First-principles data

With HSE06, we obtain for the tungsten oxide WO₃ [Aea2] a formation energy per atom of -2.1 eV per atom. In experiments on WO3 (P21/c), the formation enthalpy is -836.8 kJ/mol (298 K, summed from stepwise oxidation enthalpies). Calculations on BaPb2 [P63/mmc] with r2SCAN yield a formation energy per atom of -0.6 eV per atom. Calculations on Ga4OSe4 [Amm2] with r2SCAN yield a formation energy per atom of -0.9 eV per atom. With r2SCAN+rVV10, we obtain for intermetallic LiIrIn₂ [Fm3̄m] a formation energy per atom of -0.4 eV per atom. Calculations on sulvanite-type TaCu₃Se₄ with r2SCAN+rVV10 yield a formation energy per atom of -0.6 eV per atom. With r2SCAN+U, we obtain for Mn₂GeO₄ [Fd3̄m] a formation energy per atom of -2.0 eV per atom. Calculations on intermetallic Ba₁₂PdAu₆ [R3̄] with r2SCAN yield a formation energy per atom of -0.6 eV per atom. With PBEsol, we obtain for the chromium technetium boride Cr₃TcB₈ [Pm] a formation energy per atom of -0.4 eV per atom.